Simulation summary

Q: What does ωB97X-D3(BJ) give for the ligand-exchange pathway from BCl(CH2CH3)2 + Zn(C2H5)2 to B(CH2CH3)3 + Zn(C2H5)Cl in the gas phase?
A: The B-Cl distance (reacting bond in the first reactant) is 1.78 Å, the B-Cl Mayer bond order (reacting bond in the first reactant) is 1.27, the Hirshfeld charge on the B in the first reactant is 0.19 e, the Zn-C distance (reacting bond in the second reactant) is 1.96 Å, the Zn-C Mayer bond order (reacting bond in the second reactant) is 0.97 and the Hirshfeld charge on the Zn in the second reactant is 0.48 e.

Q: What does ωB97X-D3(BJ) give for the transition state of the gas-phase protolysis BCl3 + CH3CH2OH → BCl2OCH2CH3 + HCl (singlet path)?
A: The B-Cl distance (breaking bond) is 2.33 Å, the B-Cl Mayer bond order (breaking bond) is 0.55, the H-O distance (breaking bond) is 1.20 Å, the H-O Mayer bond order (breaking bond) is 0.41, the B-O distance (forming bond) is 1.47 Å and the B-O Mayer bond order (forming bond) is 0.96.